Calculated properties

PET-OMAD-S (machine-learned potential) gives NbMoAuAl$_5$ [Pmm2] a Voigt–Reuss–Hill shear modulus of 78.28 GPa, an E$_{VRH}$ of 197.3 GPa, a ν (Hill average) of 0.261, an aggregate compressional wave velocity V$_P$ of 5.873 km/s, a transverse wave speed c$_T$ in a polycrystalline solid of 3.342 km/s and a Θ$_D$ (elastic) of 444.3 K.
PET-OMat-S (machine-learned potential) predicts that PbMoSe$_4$ [P-1] (remark: doubtful: it relaxed to a cell whose proportions differ from the given one's by over 8%) has a Voigt–Reuss–Hill shear modulus of 8.59 GPa, an E$_{VRH}$ of 22.70 GPa, a ν (Hill average) of 0.321, an aggregate compressional wave velocity V$_P$ of 2.273 km/s, a transverse wave speed c$_T$ in a polycrystalline solid of 1.168 km/s and a Θ$_D$ (elastic) of 129.5 K.
MACE-MPA-0 (machine-learned potential) gives Ce2PdRh5B2 [I4/mmm] a Voigt–Reuss–Hill shear modulus of 53.57 GPa, an E$_{VRH}$ of 146.5 GPa, an elastic modulus C$_{11}$ of 267.9 GPa, an elastic modulus C$_{12}$ of 162.0 GPa, an elastic modulus C$_{13}$ of 125.8 GPa and an elastic modulus C$_{33}$ of 290.8 GPa.
PET-OMat-S (machine-learned potential) gives Co3Zn2Ga [P-3m1] a Voigt–Reuss–Hill shear modulus of 77.51 GPa, an E$_{VRH}$ of 201.1 GPa, an elastic modulus C$_{11}$ of 298.1 GPa, an elastic modulus C$_{12}$ of 112.8 GPa, an elastic modulus C$_{13}$ of 84.68 GPa and an elastic modulus C$_{33}$ of 324.6 GPa.
PET-OMat-S (machine-learned potential) predicts that WPt$_5$ [Amm2] has a Voigt–Reuss–Hill shear modulus of 72.44 GPa, an E$_{VRH}$ of 198.3 GPa, a ν (Hill average) of 0.369, an aggregate compressional wave velocity V$_P$ of 4.119 km/s, a transverse wave speed c$_T$ in a polycrystalline solid of 1.878 km/s and a Θ$_D$ (elastic) of 252.1 K.
SevenNet-0+D3(BJ) (machine-learned potential) gives C$_5$H$_{10}$F$_6$N$_2$O$_4$Se$_2$ [P2$_1$/c] a Voigt–Reuss–Hill shear modulus of 2.79 GPa, an E$_{VRH}$ of 7.57 GPa and a ν (Hill average) of 0.357.
PET-OMat-S (machine-learned potential) gives ordered In$_{0.75}$Ga$_{0.25}$Sb [I-42m] a Voigt–Reuss–Hill shear modulus of 18.86 GPa, an E$_{VRH}$ of 48.35 GPa, a highest phonon frequency at q = 0 for the cell used in the calculation of 190.8 cm⁻¹, an energy relative to the ordered P-4m2 structure of -2.575 meV atom⁻¹, a ν (Hill average) of 0.282 and an estimated Vickers hardness (empirical correlation) of 2.848 GPa.
DFT (PBEsol) predicts that Li$_9$NTe$_3$ [Pm-3m] has a Voigt–Reuss–Hill shear modulus of 27.76 GPa, an E$_{VRH}$ of 66.55 GPa, an elastic modulus C$_{11}$ of 67.82 GPa, an elastic modulus C$_{12}$ of 21.32 GPa and an elastic modulus C$_{44}$ of 31.24 GPa.
PET-MAD-S 1.6+D3(BJ) (machine-learned potential) predicts that ordered Cd$_{0.25}$Hg$_{0.75}$Te [R3m] has a Voigt–Reuss–Hill shear modulus of 8.80 GPa, an E$_{VRH}$ of 24.63 GPa, an elastic modulus C$_{11}$ of 58.31 GPa, an elastic modulus C$_{12}$ of 34.89 GPa, an elastic modulus C$_{13}$ of 29.60 GPa and an elastic modulus C$_{33}$ of 63.47 GPa.
MACE-MPA-0 (machine-learned potential) predicts that Ti$_4$CoAu [P4/mmm] has a Voigt–Reuss–Hill shear modulus of 53.98 GPa, an E$_{VRH}$ of 144.7 GPa, an elastic modulus C$_{11}$ of 233.4 GPa, an elastic modulus C$_{12}$ of 99.15 GPa, an elastic modulus C$_{13}$ of 127.4 GPa and an elastic modulus C$_{33}$ of 185.2 GPa.
PET-OMat-S (machine-learned potential) gives Mo$_3$Cr$_3$Ge$_2$ [R32] a Voigt–Reuss–Hill shear modulus of 105.0 GPa, an E$_{VRH}$ of 274.3 GPa, an elastic modulus C$_{11}$ of 369.5 GPa, an elastic modulus C$_{12}$ of 168.8 GPa, an elastic modulus C$_{13}$ of 169.3 GPa and an elastic modulus C$_{33}$ of 378.4 GPa.
SevenNet-l3i5 (machine-learned potential) gives VNi7 [P-6m2] a Voigt–Reuss–Hill shear modulus of 69.95 GPa, an E$_{VRH}$ of 190.4 GPa, an elastic modulus C$_{11}$ of 339.1 GPa, an elastic modulus C$_{12}$ of 200.0 GPa, an elastic modulus C$_{13}$ of 159.3 GPa and an elastic modulus C$_{33}$ of 345.1 GPa.
PET-OMat-S (machine-learned potential) predicts that MoTiSiC$_3$ [P3m1] (remark: doubtful: the cell is unstable against strain in DFT) has a Voigt–Reuss–Hill shear modulus of 57.42 GPa, an E$_{VRH}$ of 156.2 GPa, an elastic modulus C$_{11}$ of 287.7 GPa, an elastic modulus C$_{12}$ of 123.9 GPa, an elastic modulus C$_{13}$ of 123.4 GPa and an elastic modulus C$_{33}$ of 363.8 GPa.
r2SCAN meta-GGA gives CoPt$_2$In$_3$ [P-3m1] (remark: doubtful: the cell is unstable against strain in DFT) a Voigt–Reuss–Hill shear modulus of 25.25 GPa, an E$_{VRH}$ of 71.06 GPa, an elastic modulus C$_{11}$ of 188.1 GPa, an elastic modulus C$_{12}$ of 122.3 GPa, an elastic modulus C$_{13}$ of 91.66 GPa and an elastic modulus C$_{33}$ of 170.3 GPa.
r2SCAN meta-GGA gives Li$_2$BeSn [F-43m] a Voigt–Reuss–Hill shear modulus of 47.48 GPa, an E$_{VRH}$ of 109.1 GPa, an elastic modulus C$_{11}$ of 95.96 GPa, an elastic modulus C$_{12}$ of 29.61 GPa and an elastic modulus C$_{44}$ of 60.39 GPa.
EAM (force field) gives Ta$_7$Pd$_6$ [R-3m] a Voigt–Reuss–Hill shear modulus of 41.40 GPa, an E$_{VRH}$ of 115.9 GPa, an elastic modulus C$_{11}$ of 274.5 GPa, an elastic modulus C$_{12}$ of 166.6 GPa, an elastic modulus C$_{13}$ of 151.2 GPa and an elastic modulus C$_{33}$ of 256.6 GPa.
PET-OMat-S (machine-learned potential) gives K2TeCl4I2 [I4/m] a Voigt–Reuss–Hill shear modulus of 3.01 GPa, an E$_{VRH}$ of 7.72 GPa, an elastic modulus C$_{11}$ of 9.10 GPa, an elastic modulus C$_{12}$ of 1.90 GPa, an elastic modulus C$_{13}$ of 5.39 GPa and an elastic modulus C$_{33}$ of 12.99 GPa.
SevenNet-l3i5 (machine-learned potential) gives BaAgInGa$_2$ [Imm2] a Voigt–Reuss–Hill shear modulus of 13.33 GPa, an E$_{VRH}$ of 36.47 GPa, a ν (Hill average) of 0.367, an aggregate compressional wave velocity V$_P$ of 3.114 km/s, a transverse wave speed c$_T$ in a polycrystalline solid of 1.425 km/s and a Θ$_D$ (elastic) of 162.9 K.
PET-OMAD-S (machine-learned potential) gives Sn3Hg3Se2Te4 [C2/m] (C2/m order with 50% unlike pairs) a Voigt–Reuss–Hill shear modulus of 14.29 GPa, an E$_{VRH}$ of 38.75 GPa, an energy relative to the ordered Cm structure of -2.611 meV atom⁻¹, a ν (Hill average) of 0.356, an aggregate compressional wave velocity V$_P$ of 2.787 km/s and a transverse wave speed c$_T$ in a polycrystalline solid of 1.318 km/s.
PET-OMat-S (machine-learned potential) gives Cr$_2$Fe$_2$PtNi$_3$ [I4mm] a Voigt–Reuss–Hill shear modulus of 97.69 GPa, an E$_{VRH}$ of 246.5 GPa, an elastic modulus C$_{11}$ of 220.8 GPa, an elastic modulus C$_{12}$ of 135.1 GPa, an elastic modulus C$_{13}$ of 133.4 GPa and an elastic modulus C$_{33}$ of 328.3 GPa.
DFT (PBEsol) predicts that FrK2Ag3Sb2 [R-3m] (on the lattice of FrRb2Ag3Sb2) has a Voigt–Reuss–Hill shear modulus of 9.64 GPa, an E$_{VRH}$ of 24.06 GPa, an elastic modulus C$_{11}$ of 26.98 GPa, an elastic modulus C$_{12}$ of 8.24 GPa and an elastic modulus C$_{13}$ of 11.42 GPa.
PET-OMat-S (machine-learned potential) gives KCu$_4$Bi$_3$ [P4/mmm] a Voigt–Reuss–Hill shear modulus of 12.47 GPa, an E$_{VRH}$ of 33.90 GPa, an elastic modulus C$_{11}$ of 50.05 GPa, an elastic modulus C$_{12}$ of 44.02 GPa, an elastic modulus C$_{13}$ of 28.45 GPa and an elastic modulus C$_{33}$ of 61.17 GPa.
PET-OMat-S (machine-learned potential) predicts that Ba$_2$HgAs$_2$ [Cmc2$_1$] has a Voigt–Reuss–Hill shear modulus of 16.37 GPa, an E$_{VRH}$ of 42.22 GPa, a ν (Hill average) of 0.289, an aggregate compressional wave velocity V$_P$ of 2.994 km/s, a transverse wave speed c$_T$ in a polycrystalline solid of 1.630 km/s and a Θ$_D$ (elastic) of 167.6 K.
MACE-MPA-0 (machine-learned potential) gives Y$_6$GeTe$_3$Se$_2$ [C2/m] a Voigt–Reuss–Hill shear modulus of 34.07 GPa, an E$_{VRH}$ of 86.02 GPa, a ν (Hill average) of 0.262, an aggregate compressional wave velocity V$_P$ of 4.246 km/s, a transverse wave speed c$_T$ in a polycrystalline solid of 2.410 km/s and a Θ$_D$ (elastic) of 265.8 K.
r2SCAN meta-GGA predicts that post-perovskite CaPtO$_3$ has a Voigt–Reuss–Hill shear modulus of 80.11 GPa, an E$_{VRH}$ of 207.7 GPa, a ν (Hill average) of 0.296, an aggregate compressional wave velocity V$_P$ of 5.822 km/s and a transverse wave speed c$_T$ in a polycrystalline solid of 3.132 km/s.
SevenNet-l3i5 (machine-learned potential) predicts that Mg$_2$Cd$_3$AuCu$_2$ [C222] has a Voigt–Reuss–Hill shear modulus of 11.35 GPa, an E$_{VRH}$ of 32.46 GPa, a ν (Hill average) of 0.430, an aggregate compressional wave velocity V$_P$ of 3.336 km/s, a transverse wave speed c$_T$ in a polycrystalline solid of 1.172 km/s and a Θ$_D$ (elastic) of 151.8 K.
DFT (PBEsol) gives WRu$_5$Si$_4$ [P4/mmm] a Voigt–Reuss–Hill shear modulus of 124.0 GPa, an E$_{VRH}$ of 325.7 GPa, an elastic modulus C$_{11}$ of 544.8 GPa, an elastic modulus C$_{12}$ of 146.8 GPa, an elastic modulus C$_{13}$ of 185.0 GPa and an elastic modulus C$_{33}$ of 489.7 GPa.
MACE-MPA-0 (machine-learned potential) gives Hf$_5$C$_4$O [R-3m] a Voigt–Reuss–Hill shear modulus of 161.7 GPa, an E$_{VRH}$ of 397.4 GPa, an elastic modulus C$_{11}$ of 490.5 GPa, an elastic modulus C$_{12}$ of 143.0 GPa, an elastic modulus C$_{13}$ of 126.8 GPa and an elastic modulus C$_{33}$ of 429.1 GPa.
PET-OMAD-S (machine-learned potential) gives YIn$_3$N$_4$ [Pm-3m] (with the lattice vectors of ScIn$_3$N$_4$) a Voigt–Reuss–Hill shear modulus of 120.4 GPa, an E$_{VRH}$ of 305.8 GPa, an elastic modulus C$_{11}$ of 394.2 GPa, an elastic modulus C$_{12}$ of 134.4 GPa, an elastic modulus C$_{44}$ of 114.5 GPa and a ν (Hill average) of 0.269.
BEEF-vdW predicts that Mg$_2$ScN [R-3m] (with the lattice vectors of Mg$_2$InN) has a Voigt–Reuss–Hill shear modulus of 28.75 GPa, an E$_{VRH}$ of 75.01 GPa, an elastic modulus C$_{11}$ of 146.3 GPa, an elastic modulus C$_{12}$ of 37.00 GPa, an elastic modulus C$_{13}$ of 28.92 GPa and an elastic modulus C$_{33}$ of 103.3 GPa.
rigid-ion Morse (force field) gives CuAlO2 [R3m] a Voigt–Reuss–Hill shear modulus of 45.81 GPa, an E$_{VRH}$ of 127.9 GPa, an elastic modulus C$_{11}$ of 313.5 GPa, an elastic modulus C$_{12}$ of 165.3 GPa, an elastic modulus C$_{13}$ of 147.1 GPa and an elastic modulus C$_{33}$ of 300.9 GPa.
r2SCAN meta-GGA gives Tl$_2$S (thallium(I) sulfide) [P-3m1] a Voigt–Reuss–Hill shear modulus of 6.72 GPa, an E$_{VRH}$ of 17.43 GPa, an elastic modulus C$_{11}$ of 33.76 GPa, an elastic modulus C$_{12}$ of 12.06 GPa, an elastic modulus C$_{13}$ of 12.19 GPa and an elastic modulus C$_{33}$ of 11.71 GPa.